First-principles data

zinc-blende ZnS (space group F-43m), interstitial He, in the lowest form on its migration path by PBEsol (remark: not checked against measurements) => one third of the trace of the isotropic elastic dipole tensor, Tr(P)/3, in the 0 charge state (positive if the defect expands the lattice) 2.1 eV